Calculations on the reaction GaMe3 → GaMe2* + Me* (dissociative adsorption) on clean (110) surface of Mo (1.12 nm² cell) with r²SCAN+rVV10 yield a R(Ga-C) in the transition-state geometry, bond broken of 2.21 Å and a lower bound on the TS imaginary frequency of 47 cm^-1.